Relaxed structures from a DFT study of a Si vacancy near the interface of SiO2 on relaxed Si0.75Ge0.25(001)

They can include metastable forms and reference structures, such as a clean host or a free molecule. Learned potentials proposed many of the starting structures, and made any amorphous part.

A periodic cell (Ge24H4O72Si111), relaxed in r2SCAN:
211
Lattice="10.9898 0 0 0 10.9898 0 0.0872 0.6446 30.3031" pbc="T T T"
H 2.734 8.367 0.052
O 10.644 5.263 0.15
O 10.91 0.387 0.297
O 5.278 9.139 0.44
O 3.501 10.967 0.38
Ge 6.597 1.221 0.541
Ge 1.73 7.34 0.557
Si 4.689 4.717 0.696
Si 6.563 6.279 0.718
Si 0.95 1.555 0.816
Si 9.859 10.209 0.775
Si 9.501 4.381 0.893
Si 5.765 8.241 1.728
Si 2.727 0.419 1.793
Si 5.584 2.92 1.936
Si 2.873 5.707 1.886
Si 0.102 8.514 1.923
Si 8.196 0.219 2.042
Si 10.817 2.977 2.184
Si 8.197 5.676 2.258
Si 4.206 7.109 3.233
Si 1.529 9.842 3.232
Si 4.137 1.622 3.264
Si 1.438 4.345 3.261
Si 9.68 7.163 3.318
Si 6.936 9.679 3.271
Si 9.519 1.559 3.475
Si 6.92 4.168 3.465
Ge 5.493 0.124 4.6
Si 2.851 8.466 4.631
Ge 0.054 0.15 4.662
Si 2.787 2.977 4.658
Ge 0.045 5.707 4.664
Ge 5.496 5.656 4.681
Si 8.329 8.464 4.724
Si 8.267 2.914 4.877
Ge 6.861 1.496 6.127
Ge 1.422 1.589 6.067
Si 4.119 4.304 6.095
Si 9.673 4.324 6.114
Ge 1.455 7.106 6.056
Ge 6.937 7.053 6.074
Si 4.149 9.79 6.069
Si 9.671 9.802 6.115
Si 2.797 0.172 7.44
Si 5.525 8.441 7.436
Si 8.296 0.162 7.487
Si 5.489 2.929 7.46
Si 0.037 2.953 7.467
Si 2.784 5.685 7.457
Si 8.3 5.671 7.472
Si 0.048 8.442 7.467
Si 4.13 1.563 8.807
Si 9.642 1.583 8.818
Si 1.427 4.299 8.807
Si 6.914 4.28 8.797
Si 4.153 7.071 8.796
Si 9.648 7.066 8.804
Si 1.437 9.793 8.82
Si 6.91 9.778 8.805
Si 8.276 8.428 10.148
Si 2.801 2.946 10.163
Si 8.288 2.95 10.191
Ge 5.51 5.657 10.174
Ge 11.002 5.65 10.18
Si 2.811 8.429 10.192
Ge 0.033 11.173 10.195
Ge 5.511 11.16 10.187
Si 9.607 9.771 11.525
Ge 1.45 1.606 11.596
Ge 6.902 1.604 11.607
Si 4.135 4.275 11.572
Si 9.623 4.295 11.595
Ge 1.441 7.022 11.584
Ge 6.918 7.066 11.57
Si 4.15 9.778 11.595
Si 10.962 8.408 12.876
Si 8.292 11.139 12.93
Si 0.038 2.97 12.981
Si 5.5 2.986 13
Si 2.775 5.576 12.985
Si 8.281 5.679 12.963
Si 5.527 8.425 12.964
Si 2.81 11.171 12.968
Si 1.308 9.801 14.148
Si 9.665 1.54 14.208
Si 4.126 7.013 14.244
Si 4.172 1.574 14.347
Si 6.892 4.376 14.344
Si 9.649 7.046 14.302
Si 6.965 9.758 14.308
Si 1.417 4.241 14.444
Si 2.679 8.39 15.482
Si 8.338 2.941 15.604
Si 8.517 8.594 15.671
Ge 5.63 11.165 15.693
Si 2.642 2.675 15.8
Ge 0.047 5.746 15.797
Ge 5.51 5.818 15.794
Ge 3.715 10.061 16.738
Ge 10.642 9.726 16.782
Si 0.997 7.673 16.947
Si 7.129 1.563 17.019
Si 4.139 4.173 17.02
Si 1.718 0.442 17.055
Si 7.008 7.365 17.107
Ge 9.758 4.124 17.151
H 10.788 3.088 17.613
O 8.378 0.971 17.925
O 7.595 6.185 18.056
Si 5.441 2.6 18.237
O 3.265 5.045 18.151
O 6.382 8.462 18.165
H 3.941 9.559 18.154
O 9.901 9.862 18.458
O 4.344 1.433 18.636
O 1.154 7.533 18.598
O 1.861 0.51 18.723
Si 8.739 5.413 18.89
Si 8.926 10.968 19.087
O 2.266 2.911 19.332
O 0.872 5.053 19.306
Si 2.373 4.492 19.389
O 9.779 6.543 19.443
Si 2.947 1.467 19.453
Si 0.389 6.561 19.648
O 5.962 3.177 19.662
Si 6.527 9.096 19.65
O 7.574 10.313 19.712
O 9.734 0.812 20.246
O 8.033 4.709 20.173
O 5.065 9.616 20.162
Si 6.583 4.224 20.705
O 7.022 7.987 20.74
O 2.997 4.904 20.811
O 5.549 5.458 20.836
O 3.787 7.41 20.834
O 3.25 1.143 20.999
O 0.789 6.88 21.176
Si 4.222 8.882 21.348
Si 4.104 5.919 21.373
Si 10.322 11.374 21.694
O 2.91 9.695 21.799
O 0.925 0.55 21.931
O 10.011 9.798 21.863
O 6.752 3.462 22.11
Si 2.501 11.237 22.115
Si 6.764 8.044 22.344
O 5.281 8.678 22.583
Si 0.427 6.645 22.73
O 9.541 1.202 22.845
O 6.9 6.56 22.94
O 4.023 5.887 22.982
O 10.911 5.157 23.135
O 10.104 7.51 23.05
O 7.85 8.97 23.086
Si 9.46 8.966 23.119
O 3.025 0.58 23.605
Si 6.364 3.114 23.634
O 1.728 7.002 23.635
O 5.024 2.236 23.744
Si 9.098 1.868 24.243
O 7.536 2.213 24.249
Si 3.092 6.345 24.226
O 6.199 4.51 24.448
Si 7.05 5.888 24.402
O 9.956 3.196 24.477
Si 10.051 4.79 24.464
O 9.912 9.547 24.525
Si 3.967 1.401 24.632
O 8.601 5.495 24.573
O 2.793 5.042 25.12
O 3.887 7.418 25.138
O 3.037 2.455 25.422
O 9.338 0.897 25.504
O 6.487 6.956 25.495
O 4.693 11.453 25.747
O 10.857 5.253 25.782
Si 10.061 10.486 25.79
O 0.66 10.689 26.006
Si 3.165 3.877 26.159
Si 5.12 7.531 26.191
O 5.218 9.069 26.688
O 4.617 4.067 26.845
Si 4.499 10.482 27.042
O 9.41 9.79 27.102
O 2.911 10.286 27.283
O 2.168 3.905 27.405
Si 10.589 5.168 27.363
Si 1.43 10.879 27.411
O 4.855 6.608 27.496
O 9.093 5.689 27.712
O 1.354 1.444 27.785
O 10.72 3.641 27.939
Si 5.145 5.086 27.98
O 0.686 6.169 28.049
O 6.718 4.736 28.103
Si 1.181 2.968 28.246
O 5.068 11.096 28.448
O 0.624 10.02 28.525
Si 10.057 9.532 28.557
Si 7.955 5.46 28.832
O 10.091 7.994 29.004
O 4.445 4.917 29.433
Si 0.321 6.988 29.402
O 7.376 6.836 29.51
H 7.398 2.407 29.616
O 9.235 10.345 29.684
O 1.546 3.043 29.813
O 8.566 4.504 30.009
Si 5.063 11.235 30.084

A periodic cell (Ge24H4O72Si111), relaxed in r2SCAN:
211
Lattice="10.9898 0 0 0 10.9898 0 0.0872 0.6446 30.3031" pbc="T T T"
O 10.517 5.306 0.144
H 2.691 8.313 0.057
O 10.899 0.385 0.289
O 5.249 9.089 0.442
O 3.462 10.91 0.41
Ge 6.554 1.178 0.561
Ge 1.679 7.291 0.56
Si 4.653 4.682 0.704
Si 6.542 6.231 0.738
Si 0.936 1.549 0.837
Si 9.848 10.195 0.753
Si 9.456 4.35 0.917
Si 5.734 8.197 1.739
Si 2.689 0.375 1.822
Si 2.833 5.667 1.9
Si 0.061 8.481 1.928
Si 8.173 0.173 2.044
Si 5.539 2.877 1.954
Si 10.786 2.951 2.21
Si 8.149 5.62 2.302
Si 4.104 1.572 3.293
Si 1.41 4.304 3.293
Si 4.17 7.063 3.255
Si 9.645 7.116 3.339
Si 6.909 9.633 3.284
Si 1.484 9.795 3.263
Si 9.483 1.517 3.494
Si 6.868 4.114 3.505
Ge 5.463 11.061 4.628
Si 2.751 2.924 4.691
Ge 5.445 5.604 4.722
Ge 11 5.658 4.697
Si 2.812 8.413 4.666
Si 8.287 8.408 4.748
Ge 10.996 11.088 4.703
Si 8.225 2.857 4.912
Ge 1.39 1.533 6.105
Si 4.076 4.245 6.143
Ge 1.422 7.041 6.103
Ge 6.899 6.997 6.113
Si 4.119 9.735 6.108
Ge 6.825 1.435 6.173
Si 9.639 4.266 6.152
Si 9.62 9.734 6.158
Si 5.446 2.866 7.508
Si 10.99 2.885 7.51
Si 2.741 5.612 7.521
Si 8.262 5.61 7.514
Si 5.489 8.381 7.486
Si 10.991 8.368 7.509
Si 2.76 11.102 7.484
Si 8.246 11.077 7.542
Si 6.883 4.208 8.84
Si 4.089 1.5 8.869
Si 9.616 1.497 8.859
Si 1.38 4.216 8.881
Si 4.118 7.008 8.85
Si 9.608 6.995 8.869
Si 1.392 9.72 8.852
Si 6.859 9.713 8.886
Si 8.256 2.857 10.218
Ge 5.491 5.595 10.218
Si 2.755 8.363 10.232
Si 8.251 8.373 10.227
Ge 10.981 11.072 10.248
Si 2.748 2.852 10.253
Ge 10.947 5.56 10.254
Ge 5.446 11.098 10.273
Si 4.111 4.213 11.612
Ge 1.38 6.965 11.634
Ge 6.898 6.999 11.636
Si 9.588 9.699 11.644
Ge 1.401 1.461 11.693
Ge 6.91 1.502 11.663
Si 9.574 4.169 11.659
Si 4.052 9.715 11.674
Si 10.954 2.813 13.037
Si 5.498 2.912 12.997
Si 2.745 5.536 13.001
Si 8.268 5.592 13.016
Si 10.909 8.28 12.991
Si 5.489 8.398 12.979
Si 8.252 11.052 13.052
Si 2.702 11.025 13.15
Si 4.218 1.482 14.346
Si 4.091 7.005 14.254
Si 9.589 1.462 14.435
Si 1.379 4.137 14.375
Si 6.826 4.332 14.372
Si 9.572 6.955 14.422
Si 6.952 9.601 14.392
Si 1.173 9.579 14.46
Si 8.256 2.976 15.643
Si 2.76 2.741 15.719
Si 2.744 8.292 15.675
Ge 5.658 11.096 15.74
Ge 0.048 5.562 15.789
Ge 5.489 5.841 15.753
Si 8.48 8.498 15.796
Ge 10.901 11.074 15.988
Ge 3.727 10.105 16.842
Si 4.038 4.329 16.884
Si 1.98 0.802 16.967
Si 6.98 1.671 17.034
Si 1.669 6.758 17.101
Si 6.976 7.247 17.086
Ge 9.753 4.032 17.206
O 10.091 10.657 17.59
H 10.72 2.938 17.682
O 2.76 5.409 17.792
O 7.556 6.01 17.997
O 8.03 1.249 18.238
Si 5.318 2.818 18.2
O 6.302 8.221 18.245
H 3.912 9.707 18.301
O 1.148 7.391 18.543
O 1.857 0.795 18.648
O 4.372 1.569 18.715
Si 9.071 11.099 18.745
Si 8.742 5.392 18.886
O 2.424 3.183 19.122
O 8.089 9.901 19.24
Si 2.267 4.727 19.276
Si 2.937 1.694 19.439
O 9.694 6.634 19.4
O 5.946 3.432 19.55
O 0.717 5.052 19.482
Si 6.793 9.021 19.567
Si 0.279 6.612 19.692
O 9.891 0.67 20.056
O 5.467 9.819 20.137
O 8.104 4.739 20.237
O 3.121 5.266 20.49
Si 6.594 4.357 20.676
O 3.988 7.682 20.746
O 5.659 5.665 20.811
O 7.224 8.071 20.828
O 3.087 1.512 21.026
O 0.724 7.005 21.188
Si 4.206 6.17 21.256
Si 4.485 9.14 21.253
O 3.161 9.981 21.582
Si 10.338 11.3 21.564
O 10.017 9.733 21.8
O 0.925 0.473 21.9
O 6.605 3.522 22.042
Si 2.524 11.391 22.065
Si 6.872 8.165 22.409
O 9.496 1.174 22.65
O 5.412 8.872 22.572
O 3.977 5.986 22.84
Si 0.436 6.699 22.758
O 6.907 6.674 23.005
O 10.976 5.189 23.13
O 10.097 7.51 23.132
Si 9.545 9.006 23.154
O 7.937 9.053 23.235
O 3.009 0.646 23.582
Si 6.326 3.169 23.584
O 1.75 7.071 23.637
O 5.008 2.276 23.774
Si 9.088 1.861 24.057
O 7.545 2.27 24.09
Si 3.129 6.38 24.168
O 9.996 3.159 24.285
O 6.191 4.56 24.412
Si 10.078 4.749 24.417
Si 7.085 5.914 24.418
O 8.623 5.448 24.524
O 10.178 9.629 24.47
Si 3.946 1.432 24.645
O 2.831 5.058 25.042
O 3.981 7.401 25.086
O 9.277 0.898 25.333
O 3.008 2.48 25.43
O 6.56 6.938 25.57
Si 10.119 10.589 25.738
O 4.662 11.463 25.75
O 10.84 5.132 25.785
O 0.669 10.952 26.044
Si 3.157 3.917 26.136
Si 5.165 7.525 26.199
O 5.245 9.073 26.669
O 4.61 4.099 26.817
O 9.452 9.867 27.03
Si 4.488 10.465 27.033
O 2.901 10.215 27.229
O 2.171 3.96 27.398
Si 10.574 5.071 27.372
Si 1.48 10.931 27.436
O 4.851 6.619 27.505
O 9.074 5.579 27.722
O 1.592 1.461 27.919
O 10.753 3.546 27.947
Si 5.124 5.089 27.987
O 6.686 4.704 28.126
O 0.646 6.093 28.062
Si 1.257 2.985 28.292
Si 10.071 9.56 28.494
O 0.633 10.055 28.498
O 5.017 11.068 28.459
Si 7.939 5.396 28.858
O 10.097 8.004 28.874
O 4.406 4.909 29.43
Si 0.265 6.97 29.376
O 7.386 6.781 29.539
H 7.341 2.361 29.627
O 9.246 10.338 29.645
O 1.551 3.103 29.873
O 8.535 4.433 30.037
Si 5.022 11.19 30.102

A periodic cell (Ge24H4O72Si111, charge +1, net moment 1 μB), relaxed in r2SCAN:
211
Lattice="10.9898 0 0 0 10.9898 0 0.0872 0.6446 30.3031" pbc="T T T"
H 2.706 8.319 0.065
O 10.537 5.306 0.164
O 10.908 0.385 0.292
O 5.26 9.093 0.446
O 3.473 10.911 0.413
Ge 6.562 1.183 0.56
Ge 1.693 7.297 0.564
Si 4.662 4.684 0.703
Si 6.551 6.233 0.736
Si 0.944 1.55 0.836
Si 9.856 10.196 0.751
Si 9.466 4.351 0.922
Si 5.745 8.197 1.739
Si 2.697 0.377 1.821
Si 2.842 5.668 1.899
Si 0.07 8.484 1.928
Si 8.179 0.176 2.039
Si 5.547 2.88 1.954
Si 10.794 2.949 2.212
Si 8.156 5.624 2.304
Si 4.11 1.577 3.292
Si 1.417 4.307 3.29
Si 4.177 7.065 3.253
Si 9.652 7.122 3.337
Si 6.918 9.638 3.281
Si 1.489 9.799 3.265
Si 9.486 1.517 3.492
Si 6.873 4.118 3.504
Ge 5.469 11.063 4.623
Ge 10.996 0.1 4.703
Si 2.756 2.928 4.688
Ge 5.449 5.607 4.72
Ge 0.016 5.66 4.691
Si 2.817 8.413 4.662
Si 8.294 8.415 4.745
Si 8.229 2.859 4.909
Ge 1.388 1.54 6.097
Si 4.079 4.249 6.141
Si 9.643 4.27 6.145
Ge 1.426 7.042 6.099
Ge 6.904 7.004 6.103
Si 4.123 9.738 6.101
Ge 6.826 1.438 6.168
Si 9.622 9.738 6.162
Si 5.446 2.866 7.503
Si 10.993 2.894 7.507
Si 2.743 5.615 7.521
Si 8.265 5.616 7.5
Si 5.495 8.385 7.477
Si 10.995 8.363 7.507
Si 2.755 11.104 7.467
Si 8.246 11.087 7.543
Si 6.886 4.218 8.823
Si 4.126 7.013 8.84
Si 1.396 9.722 8.84
Si 4.072 1.502 8.852
Si 9.62 1.509 8.857
Si 1.381 4.222 8.885
Si 9.611 6.987 8.866
Si 6.858 9.717 8.882
Si 8.259 2.882 10.205
Ge 5.491 5.591 10.206
Si 2.762 8.368 10.218
Si 8.26 8.373 10.213
Ge 10.991 11.078 10.236
Si 2.745 2.85 10.253
Ge 10.947 5.556 10.27
Ge 5.418 11.098 10.25
Ge 6.867 1.536 11.597
Si 4.109 4.215 11.604
Ge 1.397 6.974 11.626
Ge 6.906 6.996 11.614
Si 9.597 9.705 11.622
Ge 1.399 1.458 11.701
Si 9.583 4.154 11.687
Si 4.035 9.721 11.673
Si 5.462 8.368 12.943
Si 8.211 11.09 12.938
Si 5.499 2.928 12.993
Si 2.737 5.52 12.996
Si 8.271 5.603 13.013
Si 10.97 8.337 12.987
Si 10.939 2.757 13.08
Si 2.705 11.042 13.175
Si 4.087 6.987 14.245
Si 6.893 9.675 14.274
Si 9.511 1.38 14.431
Si 4.228 1.497 14.353
Si 1.376 4.116 14.376
Si 6.849 4.333 14.371
Si 9.665 6.943 14.37
Si 1.203 9.617 14.551
Si 8.261 2.963 15.642
Si 8.437 8.513 15.611
Si 2.764 2.739 15.724
Ge 5.52 5.854 15.742
Si 2.769 8.262 15.693
Ge 5.681 11.117 15.745
Ge 0.074 5.551 15.808
Ge 10.155 10.403 15.84
Si 2.034 0.703 16.911
Si 4.063 4.332 16.906
Ge 3.81 10.035 16.853
Si 6.994 1.687 17.059
Si 1.702 6.735 17.127
Si 7 7.283 17.115
Ge 9.771 4.01 17.204
O 10.158 10.705 17.649
H 10.753 2.924 17.663
O 2.781 5.39 17.805
O 7.635 6.042 17.952
O 8.059 1.257 18.245
Si 5.325 2.81 18.233
O 6.348 8.245 18.268
H 3.982 9.676 18.32
O 1.883 0.733 18.583
O 1.173 7.382 18.554
O 4.371 1.555 18.702
Si 9.094 11.123 18.792
Si 8.777 5.386 18.883
O 2.393 3.141 19.093
O 8.106 9.915 19.246
Si 2.279 4.687 19.289
Si 2.924 1.655 19.41
O 9.726 6.627 19.399
O 0.736 5.041 19.488
O 5.948 3.405 19.589
Si 6.816 9.037 19.612
Si 0.309 6.602 19.712
O 9.914 0.694 20.087
O 8.105 4.74 20.211
O 5.476 9.812 20.161
O 3.157 5.213 20.486
Si 6.61 4.35 20.697
O 3.997 7.659 20.732
O 5.677 5.66 20.813
O 7.253 8.076 20.852
O 3.064 1.471 20.993
O 0.755 6.993 21.201
Si 4.217 6.15 21.26
Si 4.485 9.113 21.267
O 3.16 9.953 21.588
Si 10.343 11.302 21.602
O 9.986 9.74 21.805
O 0.93 11.436 21.931
O 6.653 3.53 22.066
Si 2.531 11.368 22.071
Si 6.881 8.148 22.437
O 5.412 8.839 22.581
O 9.503 1.185 22.673
O 3.975 5.978 22.839
Si 0.452 6.697 22.777
O 6.921 6.652 23.011
O 10.991 5.188 23.142
O 10.105 7.509 23.119
Si 9.545 9.002 23.166
O 7.936 9.04 23.266
O 3.039 0.642 23.572
Si 6.348 3.168 23.608
O 1.763 7.077 23.651
O 5.031 2.269 23.768
Si 9.107 1.864 24.091
O 7.565 2.276 24.127
Si 3.141 6.38 24.178
O 10.024 3.156 24.31
O 6.198 4.559 24.43
Si 10.098 4.748 24.434
Si 7.101 5.907 24.436
O 8.638 5.439 24.534
O 10.195 9.628 24.469
Si 3.968 1.43 24.645
O 2.843 5.057 25.048
O 4.006 7.399 25.082
O 9.298 0.889 25.354
O 3.026 2.48 25.42
O 6.581 6.942 25.577
Si 10.139 10.576 25.748
O 10.86 5.145 25.795
O 4.676 11.46 25.751
O 0.69 10.933 26.048
Si 3.169 3.912 26.139
Si 5.182 7.526 26.205
O 5.262 9.073 26.672
O 4.621 4.093 26.822
O 9.471 9.847 27.033
Si 4.505 10.465 27.038
O 2.919 10.213 27.241
O 2.18 3.951 27.396
Si 10.589 5.073 27.382
Si 1.496 10.923 27.445
O 4.863 6.615 27.505
O 9.088 5.583 27.727
O 1.597 1.456 27.922
O 10.762 3.545 27.949
Si 5.137 5.086 27.988
O 6.699 4.704 28.128
O 0.663 6.089 28.078
Si 1.265 2.98 28.292
Si 10.085 9.551 28.501
O 0.647 10.047 28.506
O 5.035 11.072 28.462
Si 7.952 5.398 28.859
O 10.108 7.998 28.892
O 4.418 4.908 29.432
Si 0.279 6.967 29.388
O 7.396 6.783 29.541
H 7.349 2.371 29.628
O 9.256 10.336 29.645
O 1.561 3.101 29.873
O 8.548 4.437 30.04
Si 5.033 11.193 30.103

A periodic cell (Ge24H4O72Si111), relaxed in r2SCAN:
211
Lattice="10.9898 0 0 0 10.9898 0 0.0872 0.6446 30.3031" pbc="T T T"
H 2.625 8.334 0.025
O 10.32 5.495 0.062
O 10.852 0.361 0.317
O 3.452 10.908 0.418
Ge 1.599 7.305 0.49
O 5.24 9.092 0.456
Ge 6.54 1.184 0.572
Si 4.619 4.688 0.68
Si 6.522 6.229 0.711
Si 0.925 1.519 0.789
Si 9.813 10.177 0.812
Si 9.42 4.407 0.871
Si 5.729 8.193 1.742
Si 2.667 0.373 1.823
Si 5.51 2.889 1.945
Si 2.792 5.698 1.855
Si 0.04 8.472 1.945
Si 8.147 0.192 2.071
Si 10.801 3 2.118
Si 8.113 5.62 2.298
Si 4.139 7.076 3.235
Si 4.081 1.58 3.289
Si 1.399 4.325 3.271
Si 9.614 7.112 3.339
Si 6.893 9.639 3.3
Si 1.469 9.798 3.262
Si 9.492 1.573 3.451
Si 6.835 4.121 3.501
Ge 5.441 11.071 4.63
Ge 10.984 0.131 4.679
Si 2.737 2.942 4.682
Ge 5.416 5.616 4.71
Ge 10.979 5.664 4.689
Si 2.795 8.428 4.664
Si 8.278 8.415 4.757
Si 8.218 2.877 4.894
Ge 1.379 1.55 6.1
Si 4.062 4.259 6.142
Ge 6.878 7.004 6.109
Ge 1.396 7.06 6.093
Si 4.099 9.749 6.111
Si 9.621 9.757 6.147
Ge 6.82 1.449 6.158
Si 9.62 4.28 6.152
Si 5.443 2.879 7.507
Si 10.976 2.901 7.505
Si 2.721 5.639 7.502
Si 8.246 5.622 7.519
Si 5.473 8.393 7.48
Si 10.987 8.397 7.522
Si 2.75 11.123 7.492
Si 8.237 11.087 7.527
Si 9.608 1.5 8.847
Si 4.1 7.02 8.839
Si 4.082 1.521 8.879
Si 6.878 4.213 8.857
Si 1.366 4.253 8.859
Si 9.582 7.023 8.873
Si 1.406 9.741 8.883
Si 6.843 9.729 8.87
Si 8.261 2.844 10.224
Si 2.735 2.906 10.236
Ge 5.452 5.597 10.209
Ge 10.947 5.598 10.242
Si 8.201 8.386 10.235
Si 2.795 8.386 10.264
Ge 5.454 11.11 10.275
Ge 10.973 11.1 10.257
Si 4.096 4.229 11.639
Si 9.592 4.177 11.63
Ge 1.397 6.988 11.63
Ge 6.812 7.013 11.639
Si 9.562 9.71 11.624
Ge 1.39 1.542 11.671
Ge 6.908 1.497 11.687
Si 4.112 9.738 11.73
Si 8.182 5.54 12.911
Si 10.909 8.317 12.947
Si 5.486 2.903 13.013
Si 2.746 5.575 13.037
Si 10.982 2.892 13.077
Si 5.495 8.385 13.134
Si 2.722 11.123 13.085
Si 8.275 11.056 13.084
Si 9.61 6.79 14.222
Si 1.162 9.761 14.31
Si 4.233 1.48 14.392
Si 9.565 1.545 14.426
Si 6.804 4.332 14.372
Si 3.957 7.058 14.408
Si 1.444 4.181 14.46
Si 7.085 9.584 14.526
Si 8.178 2.95 15.695
Si 2.423 8.398 15.697
Si 2.869 2.82 15.806
Ge 10.969 5.562 15.778
Ge 5.467 5.82 15.758
Si 8.698 8.159 15.829
Ge 5.627 11.01 15.801
Ge 10.96 11.242 15.926
Si 0.367 7.722 16.81
Ge 3.613 10.08 16.878
Si 2 0.896 16.983
Si 6.959 1.565 17.101
Si 4.19 4.335 17.114
Si 7.03 7.06 17.14
Ge 9.73 4.002 17.204
O 10.048 10.592 17.414
H 10.762 2.941 17.613
O 3.24 5.287 18.108
O 7.454 5.793 18.081
O 6.43 8.15 18.21
O 8.058 1.119 18.252
Si 5.348 2.681 18.316
H 3.828 9.679 18.335
O 0.516 7.909 18.458
O 1.715 0.886 18.632
O 4.177 1.603 18.735
Si 9.151 10.998 18.697
Si 8.701 5.238 18.957
O 8.243 9.746 19.221
O 0.866 5.453 19.26
O 2.175 3.252 19.369
Si 2.335 4.833 19.373
Si 2.76 1.77 19.495
O 9.552 6.515 19.499
Si 0.133 6.843 19.625
Si 6.927 8.891 19.566
O 6.035 3.03 19.737
O 10.03 0.569 19.973
O 5.612 9.691 20.138
O 8.1 4.527 20.282
O 5.582 5.366 20.717
Si 6.609 4.119 20.756
O 2.949 5.257 20.793
O 4.14 7.544 20.812
O 7.307 7.865 20.785
O 2.958 1.44 21.053
O 0.552 7.309 21.117
Si 4.253 6.017 21.341
Si 4.639 9.018 21.271
Si 10.393 11.265 21.528
O 3.354 9.906 21.604
O 9.645 9.878 21.865
O 0.976 11.043 21.891
Si 2.571 11.24 22.07
O 6.705 3.428 22.187
Si 6.941 7.862 22.366
O 9.838 1.391 22.564
O 5.582 8.739 22.575
Si 0.597 7.035 22.718
O 6.809 6.354 22.921
O 4.234 5.843 22.954
O 10.951 5.609 23.12
O 2.073 7.127 23.341
O 8.06 8.48 23.311
Si 9.5 9.142 23.284
O 10.726 8.143 23.491
O 3.057 0.601 23.573
Si 6.524 2.99 23.715
Si 9.3 2.036 23.95
O 5.136 2.208 23.894
O 9.675 3.581 23.867
O 7.691 1.93 24.076
Si 3.251 6.363 24.131
Si 10.057 5.049 24.344
Si 7.135 5.871 24.441
O 9.49 10.127 24.526
O 6.6 4.347 24.614
O 8.734 5.927 24.605
Si 3.963 1.41 24.651
O 2.772 5.103 25.02
O 3.962 7.422 25.119
O 9.931 1.453 25.335
O 3.007 2.514 25.333
O 6.486 6.896 25.517
O 10.839 5.028 25.753
Si 10.131 10.892 25.757
O 4.598 11.454 25.81
O 0.723 10.59 25.945
Si 3.117 3.933 26.08
Si 5.156 7.528 26.209
O 5.279 9.071 26.687
O 4.563 4.144 26.772
Si 4.49 10.437 27.074
O 9.403 10.366 27.117
O 2.124 3.927 27.336
Si 10.535 5.026 27.337
O 2.917 10.133 27.309
Si 1.479 10.83 27.364
O 4.856 6.638 27.531
O 1.484 1.423 27.634
O 9.029 5.532 27.677
O 10.713 3.517 27.946
Si 5.087 5.091 27.974
O 0.583 6.071 28.033
O 6.64 4.677 28.128
Si 1.216 2.908 28.184
Si 10.028 9.708 28.466
O 0.611 10.13 28.532
O 5.026 11.068 28.482
O 10.066 8.1 28.586
Si 7.908 5.372 28.831
Si 0.155 7.056 29.251
O 4.361 4.898 29.413
O 7.371 6.767 29.515
H 7.333 2.35 29.635
O 9.205 10.283 29.727
O 1.58 2.926 29.755
O 8.509 4.421 30.019
Si 5.016 11.194 30.121
